* clean Si(001)-(2×1) with the top three layers replaced by Ge, reaction SiH2Cl2(g) → SiHCl2* + H* (dissociative adsorption) at the two atoms of one dimer (bare Ge and bare Ge), 2.36 nm² slab cell: r²SCAN+rVV10 length of the new Si-Ge bond in the product 2.35 Å, length of the new H-Ge bond in the product 1.54 Å